## bare bixbyite-type Y₂O₃(111), reaction Y* + HfCl4(g) → [1 Hf in Y's place, with 1 Cl adsorbed]* + YCl3(g) at a top Y atom (originally bonded to 5 O), cell area 1.94 nm²
ωB97M-V//r2SCAN+rVV10 results
remark: not checked against measurements
calculated reaction energy of the conversion reaction: -2.22 eV

## pristine β-Ga₂O₃(010), reaction Ga* + WCl6(g) → [1 W in Ga's place, with 3 Cl adsorbed]* + GaCl3(g) at a top Ga atom (originally bonded to 3 O), cell area 1.37 nm²
RPBE//r2SCAN+rVV10 results
remark: not checked against measurements; the surface is metastable, as it has a lower form
calculated reaction energy of the conversion reaction: -5.80 eV

## m-HfO₂(1̄11), clean surface, reaction Hf* + TiCl4(g) → [1 Ti in Hf's place]* + HfCl4(g) at a top Hf atom (originally bonded to 6 O), cell area 1.31 nm²
ωB97M-V//r2SCAN+rVV10 results
remark: not checked against measurements
calculated reaction energy of the conversion reaction: 0.70 eV

## bare α-Al2O3(0001), reaction Al* + MoF6(g) → [1 Mo in Al's place, with 3 F adsorbed]* + AlF3(g) at a top Al atom (originally bonded to 3 O), 1.37 nm² cell
ωB97M-V//r2SCAN+rVV10 results
remark: not checked against measurements
calculated reaction energy of the conversion reaction: -4.46 eV

## pristine wurtzite ZnO(101̄0), reaction Zn* + TaF5(g) → [1 Ta in Zn's place, with 3 F adsorbed]* + ZnF2(g) at a top Zn atom (originally bonded to 3 O), cell area 1.34 nm²
RPBE//r2SCAN+rVV10 results
remark: not checked against measurements
calculated reaction energy of the conversion reaction: -0.07 eV

## bare bixbyite-type In₂O₃(111), reaction In* + WF6(g) → [1 W in In's place, with 3 F adsorbed]* + InF3(g) at a top In atom (originally bonded to 5 O), cell area 1.78 nm²
rev-vdW-DF2//r2SCAN+rVV10 results
remark: not checked against measurements
calculated reaction energy of the conversion reaction: -0.24 eV

## MgO (100) surface, no adsorbates, reaction Mg* + TiCl4(g) → [1 Ti in Mg's place, with 2 Cl adsorbed]* + MgCl2(g) at a top Mg atom (originally bonded to 5 O), cell area 1.41 nm²
ωB97M-V//r2SCAN+rVV10 results
remark: not checked against measurements
calculated reaction energy of the conversion reaction: -0.77 eV